Q: What does LAK on r²SCAN geometries give for an O atom (bonded to 2 In, 1 Ga and 1 Zn; 2.94 Å from the defect) at an O vacancy holding two H (charge +2; as one H on metal and a hydroxyl; the missing O was bonded to 1 In and 2 Ga; nearest metals Ga at 1.9 Å, Ga at 2.1 Å, In at 2.3 Å, Zn at 2.9 Å and Zn at 3.1 Å) in amorphous InGaZnO₄ (a-InGaZnO₄) (remark: such values missed their lab check; a learned potential made the glass; includes a lasting rearrangement of the glass)?
A: The NQCC C_Q for ¹⁷O is -1.49 MHz.